{"compound": "nickel(III) fluoride", "system": "film, in (11-20) orientation,, about 10 Å thick", "method": "r²SCAN", "magnetic moment [μB/atom]": 0.25}
{"compound": "Al7As6Sb", "space_group": "R3m, No. 160", "system": "neutral vacancy on the As sublattice (V_As) (site 5 of 6), 42-atom cell", "method": "r²SCAN", "mean outward shift of the defect site's first shell of neighbours [Å]": -0.255, "largest shift of a host atom [Å]": 0.525}
{"compound": "alpha-TeO2", "space_group": "P41212", "system": "Ru substituting for Te, 1 in 8", "method": "LDA", "calculated gap between filled and empty levels [eV]": 0.000}
{"compound": "Tl2SnF2Cl4", "space_group": "C2/m", "method": "rev-vdW-DF2", "formation energy [eV/atom]": -1.55}